Simulation summary

As1 Cl6 K1 Rb2 (Fm-3m)
functional: PBEsol+D3(BJ)
calculated bandgap: 3.38 eV

Sn2GeSi9 (P31m), neutral Ge interstitial, 36-atom cell, from the pure elements
functional: r²SCAN
remark: doubtful
defect formation enthalpy ΔHf: 3.13 eV

La1 Ru2 Si2 (101) surface (I4/mmm), 7.8 Å film
functional: SevenNet-l3i5 (machine-learned potential)
E_surf: 1.90 J m⁻²

WZ InP (11-20) surface, 4.2 Å film
functional: HSE06@PBE
ionisation energy: 6.02 eV
experiment: InP (phase not stated): ionisation energy = 5.69 eV (photothreshold)

C1 Si5 (I-4m2), neutral V(Si) (site 2 of 3), 54-atom cell, Si-rich
functional: r2SCAN+D4
defect formation enthalpy ΔHf: 1.30 eV

Ag2 Ga1 In1 Se4 (I-4)
functional: r²SCAN
highest Γ-point phonon frequency of the simulation cell: 235.4 cm-1

Fe1 Pd1 Si4 (R-3m), neutral V(Fe), 24-atom cell, from the pure elements
functional: r²SCAN
defect formation enthalpy ΔHf: 1.32 eV

antifluorite K2S, As(S), 1 in 8
functional: GGA-PBEsol
remark: doubtful: it includes the strain energy of another functional's geometry
energy of substitution: 3.11 eV